## BaZnF<sub>4</sub> (space group Cmc2<sub>1</sub>, No. 36), hole carriers
r2SCAN+SOC results
thermopower at 900 K for a doping level of 1e+18 cm⁻³: 871 μV/K
thermopower at 900 K for a doping level of 1e+19 cm⁻³: 673 μV/K
thermopower at 900 K for a doping level of 1e+20 cm⁻³: 474 μV/K
thermopower at 900 K for a doping level of 1e+21 cm⁻³: 273 μV/K

## CsNbF6 (space group R-3), electrons
r2SCAN+SOC results
remark: The electrons are so heavy that they may hop rather than move in bands, which the calculation assumes
thermopower at 900 K for a doping level of 1e+18 cm⁻³: -880 μV/K
thermopower at 900 K for a doping level of 1e+19 cm⁻³: -682 μV/K
thermopower at 900 K for a doping level of 1e+20 cm⁻³: -483 μV/K
thermopower at 900 K for a doping level of 1e+21 cm⁻³: -283 μV/K

## BaSrCu<sub>2</sub>S<sub>2</sub>F<sub>2</sub> (space group P4mm, No. 99), electron carriers
r2SCAN+SOC results
thermopower at 900 K for a doping level of 1e+18 cm⁻³: -614 μV/K
thermopower at 900 K for a doping level of 1e+19 cm⁻³: -416 μV/K
thermopower at 900 K for a doping level of 1e+20 cm⁻³: -222 μV/K
thermopower at 900 K for a doping level of 1e+21 cm⁻³: -68 μV/K

## Sr<sub>2</sub>HfSnO<sub>6</sub> (space group P2<sub>1</sub>/c, No. 14), hole carriers
HSE06+SOC results
thermopower at 900 K for a doping level of 1e+18 cm⁻³: 882 μV/K
thermopower at 900 K for a doping level of 1e+19 cm⁻³: 684 μV/K
thermopower at 900 K for a doping level of 1e+20 cm⁻³: 486 μV/K
thermopower at 900 K for a doping level of 1e+21 cm⁻³: 289 μV/K

## Na5Hf2F13 (space group C2/m), holes
HSE06+SOC results
remark: The holes are so heavy that they may hop rather than move in bands, which the calculation assumes
thermopower at 900 K for a doping level of 1e+18 cm⁻³: 851 μV/K
thermopower at 900 K for a doping level of 1e+19 cm⁻³: 653 μV/K
thermopower at 900 K for a doping level of 1e+20 cm⁻³: 454 μV/K
thermopower at 900 K for a doping level of 1e+21 cm⁻³: 255 μV/K

## cubic CsPbCl<sub>3</sub> (space group Pm-3m, No. 221), hole carriers
r2SCAN+SOC results
thermopower at 900 K for a doping level of 1e+18 cm⁻³: 423 μV/K
thermopower at 900 K for a doping level of 1e+19 cm⁻³: 234 μV/K
thermopower at 900 K for a doping level of 1e+20 cm⁻³: 96 μV/K

## pyrite-type PdSb<sub>2</sub>, electron carriers
r2SCAN+SOC results
remark: The undoped crystal's own electrons and holes change the coefficient by 10 μV/K or more up to 10²¹ per cm³ at 300 K, up to 10²¹ at 600 K and up to 10²¹ at 900 K, and the second set's often at heavier doping and lower temperature too. Those values, of which some even have their sign reversed, hang on the overlap, and on giving electrons and holes the same relaxation time. HSE06 gives these bands no gap
thermopower at 900 K for a doping level of 1e+18 cm⁻³: 25 μV/K
thermopower at 900 K for a doping level of 1e+19 cm⁻³: 25 μV/K
thermopower at 900 K for a doping level of 1e+20 cm⁻³: 24 μV/K
thermopower at 900 K for a doping level of 1e+21 cm⁻³: 5 μV/K

## TiS<sub>2</sub> (space group P6<sub>3</sub>mc, No. 186), electron carriers
HSE06+SOC results
thermopower at 900 K for a doping level of 1e+18 cm⁻³: 70 μV/K
thermopower at 900 K for a doping level of 1e+19 cm⁻³: -342 μV/K
thermopower at 900 K for a doping level of 1e+20 cm⁻³: -388 μV/K
thermopower at 900 K for a doping level of 1e+21 cm⁻³: -195 μV/K

## ZnSn<sub>2</sub>F<sub>6</sub> (space group P2<sub>1</sub>/c, No. 14), hole carriers
r2SCAN+SOC results
thermopower at 900 K for a doping level of 1e+18 cm⁻³: 802 μV/K
thermopower at 900 K for a doping level of 1e+19 cm⁻³: 604 μV/K
thermopower at 900 K for a doping level of 1e+20 cm⁻³: 406 μV/K
thermopower at 900 K for a doping level of 1e+21 cm⁻³: 206 μV/K

## SnHgAg2Te2S2 (space group C2), electrons
HSE06+SOC results
thermopower at 900 K for a doping level of 1e+18 cm⁻³: -305 μV/K
thermopower at 900 K for a doping level of 1e+19 cm⁻³: -186 μV/K
thermopower at 900 K for a doping level of 1e+20 cm⁻³: -103 μV/K

## Sr<sub>2</sub>AlSiP (space group P2<sub>1</sub>/m, No. 11), hole carriers
r2SCAN+SOC results
remark: The undoped crystal's own electrons and holes change the coefficient by 10 μV/K or more up to 10¹⁸ per cm³ at 600 K and up to 10¹⁹ at 900 K, and the second set's often at heavier doping and lower temperature too. Those values hang on the gap, and on giving electrons and holes the same relaxation time. r2SCAN usually makes a gap too narrow. HSE06 gives these bands a gap of 0.73 eV
thermopower at 900 K for a doping level of 1e+18 cm⁻³: 75 μV/K
thermopower at 900 K for a doping level of 1e+19 cm⁻³: 198 μV/K
thermopower at 900 K for a doping level of 1e+20 cm⁻³: 190 μV/K
thermopower at 900 K for a doping level of 1e+21 cm⁻³: 60 μV/K

## Y<sub>2</sub>SiO<sub>5</sub> (space group Pnma, No. 62), electron carriers
HSE06+SOC results
thermopower at 900 K for a doping level of 1e+18 cm⁻³: -653 μV/K
thermopower at 900 K for a doping level of 1e+19 cm⁻³: -456 μV/K
thermopower at 900 K for a doping level of 1e+20 cm⁻³: -271 μV/K
thermopower at 900 K for a doping level of 1e+21 cm⁻³: -136 μV/K